Simulation summary

compound & symmetry & theory & result \\
\hline
F$_6$In$_2$Zr & C2/m & r²SCAN+rVV10 shifted to the HSE06 gap & photon energy hν at the 1 per micron onset of direct absorption 3.73 eV; computed excess of the optical onset over the energy gap 0.47 eV; photon energy hν at the 10 per micron onset of direct absorption 3.75 eV; linear absorption coefficient (direct transitions, 589 nm) 0.00 per μm; theoretical maximum power conversion efficiency of a 0.5 μm thick solar cell from direct absorption 0.4 % \\
Ag$_8$AlCa$_3$ & R3m & r2SCAN & Drude plasma energy ħΩ_p 3.84 eV; √⟨v_F²⟩ 5.51 ×10⁵ m/s; ρ$_0$ × λ 20.6 ×10⁻¹⁶ Ω m²; min. plasma freq. 3.48 eV; ω$_p$,max 4.49 eV; electrical resistivity times electron mean free path (ρ·λ) for transport along the best axis 17.0 ×10⁻¹⁶ Ω m² \\
KIrCl4 & C2/c & r²SCAN+rVV10 & ΔE$_f$ -1.23 eV per atom \\
GaCl2 & Pnna & r²SCAN+rVV10 & average Ga Bader charge 1.22 e; average Cl Bader charge -0.61 e \\
Tl3Bi2SbTe6 & C2/m & r²SCAN+rVV10 & m$_h$* (3° from c*) 0.25 m₀; hole mass m$_h$ (⊥ to that direction) 0.12 m₀ \\
In$_{12}$La$_4$Ni & Im$\bar{3}$m & r2SCAN & volume-normalised absorption cross-section of a small spherical particle in water over 400–700 nm 17 μm²/μm³; volume-normalised absorption cross-section of a small spherical particle in water over 700–1350 nm 3.6 μm²/μm³ \\
Mg$_{23}$RhY$_6$ & Fm$\bar{3}$m & r2SCAN & bare Drude plasma energy 2.29 eV; position of the lowest plasmon resonance 11.33 eV; −ε$_1$/ε$_2$ at 633 nm 0.68; opaque-surface solar absorptance α$_{sol}$ 28 %; visible light transmission (VLT) through a 10 nm film 24 %; ⟨ε$_2$^inter⟩ (800–2500 nm) 60 \\
tavorite-type FFeO$_4$S & P$\bar{1}$ & r²SCAN+U & energy offset ΔE to the next same-spin valence band 0.05 eV \\
CFKMnO$_3$ & P$\bar{6}$c2 & r²SCAN+U & absolute value of the nuclear quadrupole coupling constant of manganese 5.18 MHz; highest NQR transition frequency for Mn 1.55 MHz; principal component of the electric field gradient at the carbon site 2.96 ×10²¹ V/m²; C-site field-gradient asymmetry parameter 0.00; principal component of the electric field gradient at the oxygen site 12.0 ×10²¹ V/m²; O-site field-gradient asymmetry parameter 0.69 \\
Al$_3$Ca$_4$Mg & Pbcm & r2SCAN & Al 3p electron count per atom (filled states) 3.2; normalized first moment of the occupied Al 3p projected density of states about E$_F$ -1.60 eV \\
C$_7$H$_8$ClNO$_6$ & P$\bar{1}$ & r²SCAN+rVV10 shifted to the HSE06 gap & RI at 589 nm (vibration direction 31° from b) 1.54; refractive index at 9° from [001] at a wavelength of 589 nm 1.83; 589 nm refractive index along an indicatrix axis inclined at 42° to a 1.89 \\
PdSmZn & P$\bar{6}$2m & r2SCAN & average Sm Bader charge 1.49 e; average Pd Bader charge -1.30 e; average Zn Bader charge -0.19 e \\